First-principles data

1. a free-standing (001) film of 6 cation layers cut from monoclinic (P21/c) Hf0.5Zr0.5O2, Hf and Zr in alternate planes, at +1.5% biaxial strain, bare: one-shot HSE06 on r²SCAN+rVV10 orbitals and geometries (remark: not checked against measurements) specific surface energy (mean of both faces, relative to the equally strained crystal) 1.57 J/m², energy with respect to strain-free monoclinic bulk (P21/c) 472.7 meV per cation, energy of the bulk counterpart under the same strain above the strain-free bulk P21/c phase 23.6 meV per cation
2. hexagonal NbSi2 (P6422), (10-12)-oriented surface, outer planes as cut: NbSi/Nb/NbSi/Si at depths of 0.0/0.5/0.9/1.3 Å: r²SCAN+rVV10//rev-vdW-DF2 (remark: not checked against measurements) specific surface energy (at mid-range chemical potentials) 3.12 J/m²
3. tetragonal Pt2Si (I4/mmm), (103)-oriented surface, outer planes as cut: Si/Pt/Pt/Si at depths of 0.0/0.4/1.3/1.8 Å, axes: 4.0 × 4.0 × 6.0 Å: rev-vdW-DF2 (remark: not checked against measurements) specific surface energy (at mid-range chemical potentials) 1.83 J/m², specific surface energy (Si-poor limit) 2.06 J/m², specific surface energy (Si-rich limit) 1.61 J/m²
4. a free-standing (001) film of 6 cation layers cut from anatase (I41/amd) TiO2, 2×2 cell, with 2 × (O added as a peroxide) on each face per 57 Å² cell: LDA on r²SCAN+rVV10 geometries (remark: not checked against measurements) specific surface energy (mean of both faces, relative to the crystal and free O2 at 0 K) 1.08 J/m², E_ads per O bound as peroxide (vs. bare film + O2, negative if favorable) -0.433 eV, magnitude of the vacuum potential step across the slab 0.01 eV